First-principles data

clean Si(001)-2×1, strained by +3.0% in its plane, reaction Si2H6(g) → Si2H5* + H* (dissociative adsorption) at the two atoms of one dimer (bare Si and bare Si), 2.51 nm² cell; transition-state theory on rev-vdW-DF2//r²SCAN+rVV10 (remark: r2SCAN+rVV10 missed its lab check on barriers); base-10 logarithm of the rate constant (s⁻¹) at 800 °C, with the adsorbed state as the initial state 11.0; base-10 logarithm of the rate constant (s⁻¹) at 1000 °C, with the adsorbed state as the initial state 11.2
SiO₂(101) surface (α-cristobalite) bearing 4.9 OH/nm² as single silanols, reaction O-GaEt2* + H2O → O-GaEt(OH)* + C2H6 (co-reactant's ligand exchange; following O-H* + GaEt3 → O-GaEt2* + C2H6; the grafted Ga is bonded to one O and one OH of the surface), slab model with a 1.63 nm² lateral cell; transition-state theory on HSE06-D3(BJ)//r²SCAN+rVV10 (remark: r2SCAN+rVV10 missed its lab check on barriers); base-10 logarithm of the rate constant (s⁻¹) at 400 °C, with the adsorbed state as the initial state 3.5
Si₀.₅Ge₀.₅(100)-(2×1), with one H on each dimer atom, etch step (*Ge)2(*SiH)GeH + H2O(g) + H2O(g) → (*Ge)2(*SiH)Ge(OH) + H2(g) + H2O(g) (H2O replacing H, with a second H2O as the proton's relay), periodic surface cell, 1.22 nm² in area; transition-state theory on r²SCAN+rVV10 (remark: this method missed its lab check on barriers; one random arrangement of the alloy); base-10 logarithm of the forward rate constant in s⁻¹ at 25 °C, with the adsorbed state as the initial state -15.1; base-10 logarithm of the forward rate constant in s⁻¹ at 250 °C, with the adsorbed state as the initial state -4.3; base-10 logarithm of the forward rate constant in s⁻¹ at 600 °C, with the adsorbed state as the initial state 1.4
otherwise Cl-covered Ge(001)-2×1, reaction H* + H* → H2(g) (recombinative desorption) at the two atoms of one dimer (Ge-H and Ge-H), 2.56 nm² cell; transition-state theory on RPBE//r²SCAN+rVV10 (remark: r2SCAN+rVV10 missed its lab check on barriers); log10 of the rate constant in s⁻¹ at 300 °C -2.4; log10 of the rate constant in s⁻¹ at 400 °C 0.0; log10 of the rate constant in s⁻¹ at 500 °C 1.8
β-Si₃N₄(0001) terminated with 6.0 NH₂ and 6.0 NH groups per nm², reaction N-H* + SiMe3Cl → N-SiMe3* + HCl (first ligand exchange), slab model with a 1.50 nm² lateral cell; transition-state theory on ωB97M-V//r²SCAN+rVV10 (remark: r2SCAN+rVV10 missed its lab check on barriers); base-10 logarithm of the rate constant (s⁻¹) at 300 °C, with the adsorbed state as the initial state 2.0; base-10 logarithm of the rate constant (s⁻¹) at 400 °C, with the adsorbed state as the initial state 3.3